| Compound | Symmetry | Method | ΔH_f [eV/atom] |
|---|---|---|---|
| NaPr2MnTi2O9 | No. 1 | r2SCAN+U | -3.16 |
| Ca4Zr4TiGe7O28 | P1 | r2SCAN | -2.77 |